crystal; symmetry; theory; modulus of rigidity (G) [GPa]; Young modulus [GPa]; transverse contraction ratio; mass per unit volume [g/cm3]; incompressibility K [GPa]; universal elastic anisotropy (AU)
Al5Pd2Zr; I4/mmm; DFT-r2SCAN; 83.5; 206; 0.24; 5.78; 130; 0.07
Al2Cu2Te3Se; C2; r2SCAN+rVV10; 28.0; 73.0; 0.30; 5.23; 62.1; 0.73
Ti4C2As; Cmcm; DFT-r2SCAN; 120; 297; 0.24; 5.37; 189; 0.33
AlGa2Rh3; P4/mmm; DFT-r2SCAN; 89.2; 235; 0.32; 9.81; 214; 0.07
Zn7Au3; C2/m; DFT-r2SCAN; 26.2; 73.2; 0.40; 11.6; 116; 0.94
Nb8SrO14; Pbam; DFT-r2SCAN; 108; 272; 0.26; 6.19; 186; 0.41
Zn9Mg2La3; Immm; DFT-r2SCAN; 31.4; 80.8; 0.29; 6.16; 62.9; 0.48
AuY4SeS2; P2/m; DFT-r2SCAN; 39.9; 103; 0.29; 6.26; 81.7; 1.4
Ta2S; P4/nmm; r2SCAN+rVV10; 71.2; 174; 0.22; 12.9; 81.0; 1.8
indium triphosphide; R-3m; DFT-r2SCAN; 27.5; 71.5; 0.30; 4.23; 55.0; 1.6
CrCuSrS3; P21/m; DFT-r2SCAN; 38.1; 96.0; 0.26; 4.33; 64.4; 1.2
Dy2Co3Si5; C2/c; DFT-r2SCAN; 95.8; 237; 0.24; 7.33; 150; 0.13
Hf2GeSb; P63/mmc; DFT-r2SCAN; 65.5; 165; 0.26; 10.4; 114; 0.97
Ga4Ta2Y; I4/mmm; DFT-r2SCAN; 79.3; 199; 0.25; 9.74; 134; 0.48
Sc4Sb3P; Cmmm; DFT-r2SCAN; 45.5; 114; 0.25; 5.04; 76.7; 0.70
Rb2SiH2F4; C2/m; DFT-r2SCAN; 12.3; 31.8; 0.29; 3.45; 23.3; 2.7